Computed values

When V7Co6 (R-3m) is calculated with r2SCAN meta-GGA, the heat of formation is -0.09 eV atom⁻¹.
We ran DFT-LDA on a thin (110)-oriented layer of Ti3Te4 (≈7 Å thick, Te → Se substitution at the outermost Te sites) and found that its net spin moment is 0.00 μ_B/atom.
When NiLaO3 (Imma, No. 74) is calculated with HISS, the maximum site-projected spin moment is 1.281 μB.
When a Sr_Gd^0 center in RuGdSr2O6 (P21/c, No. 14) (40-site supercell) is calculated with DFT (PBEsol) (remark: not the ground state), the total magnetization of the cell is 32 μB and the maximum site-projected spin moment is 6.836 μB.